DFT results

Within HSE06+D3, a sheet of ZrTeS4 (P2/m, no. 10) (number of layers: 1) is found to have a cleavage energy Ecl of 0.22 J/m^2. Within r²SCAN+D3(BJ), a sheet of TaMoS4 (Pmma) (2 layers) is found to have a cleavage energy Ecl of 0.49 J/m^2.